Calculations on a sheet of BiSbS3 with PBEsol (remark: doubtful) yield a conduction band minimum below the vacuum level of 5.35 eV.

Calculations on a sheet of SnS2 (biaxial in-plane strain ε = +2%) with PBE+D3 yield a conduction band minimum below the vacuum level of 5.30 eV.

With r²SCAN, we obtain for a sheet of MgBi2Se4 (lattice fixed to that of MgIn2Se4) a conduction band minimum below the vacuum level of 4.51 eV.

With PBEsol, we obtain for a sheet of In2SeS (remark: doubtful) a conduction band minimum below the vacuum level of 4.52 eV.

Calculations on a sheet of CdPb5O6 (uniaxial ΔL/L0 = -0.5% along the in-plane direction orthogonal to a shortest lattice vector) with PW91 (remark: doubtful) yield a conduction band minimum below the vacuum level of 2.33 eV.

Calculations on a sheet of GaS with PW91 yield a conduction band minimum below the vacuum level of 4.00 eV.

With LDA, we obtain for a sheet of BiSbSe3 (remark: doubtful) a conduction band minimum below the vacuum level of 5.23 eV.

With HSE06@PBE, we obtain for a sheet of ZrSnS4 a conduction band minimum below the vacuum level of 5.99 eV.

Calculations on a sheet of PbO (-1.5% uniaxial strain in its plane, at right angles to a shortest lattice vector) with rSCAN yield a conduction band minimum below the vacuum level of 1.92 eV.

Calculations on a sheet of In5GaSe6 with PBEsol (remark: doubtful) yield a conduction band minimum below the vacuum level of 4.38 eV.

Calculations on a sheet of ordered Cd0.5Hg0.5Br2 with WC yield a conduction band minimum below the vacuum level of 4.45 eV.

With PBEsol, we obtain for a sheet of Hf2TiSnS8 (biaxial in-plane strain ε = +3.2%) a conduction band minimum below the vacuum level of 5.81 eV.

With HSE06, we obtain for a sheet of HfS3 a conduction band minimum below the vacuum level of 4.55 eV.

With PW91, we obtain for a sheet of Zr3Cl4F2 a conduction band minimum below the vacuum level of 2.90 eV.

With PBE, we obtain for a sheet of PbSnO2 (biaxial in-plane strain ε = +1%) (remark: doubtful) a conduction band minimum below the vacuum level of 3.18 eV.

With LDA, we obtain for a sheet of BiSbTe3 (biaxial in-plane strain ε = +1.6%) a conduction band minimum below the vacuum level of 4.81 eV.

With r²SCAN, we obtain for a sheet of HfPtSe3Te (biaxial in-plane strain ε = +1.6%) (remark: doubtful) a conduction band minimum below the vacuum level of 4.62 eV.

With PBE, we obtain for a sheet of ZrSe2 a conduction band minimum below the vacuum level of 5.12 eV.

With rev-vdW-DF2, we obtain for a sheet of MoS2 (biaxial in-plane strain ε = +1.5%) a conduction band minimum below the vacuum level of 4.49 eV.

With PBE, we obtain for a sheet of CdSnO2 (remark: doubtful) a conduction band minimum below the vacuum level of 2.01 eV.

Calculations on a sheet of SnGePCl (biaxial in-plane strain ε = +2.25%) with rev-vdW-DF2 yield a conduction band minimum below the vacuum level of 4.80 eV.

With rVV10, we obtain for a sheet of GeS (biaxial in-plane strain ε = +2%) a conduction band minimum below the vacuum level of 3.39 eV.

With PBE, we obtain for a sheet of SnO (biaxial in-plane strain ε = +1.6%) a conduction band minimum below the vacuum level of 2.88 eV.

Calculations on a sheet of ordered Zr0.5Ti0.5SnSe4 with LAK yield a conduction band minimum below the vacuum level of 5.33 eV.